Simulation summary

2H-MoS2 [P63/mmc], interstitial Si; r2SCAN+rVV10 with HSE06 band edges; zero phonon line (hole capture at charge +1) 0.81 eV; relaxation energy (hole capture at charge +1) 0.04 eV; emission peak if radiative (hole capture at charge +1) 0.78 eV; emission width at 300 K (hole capture at charge +1) 0.10 eV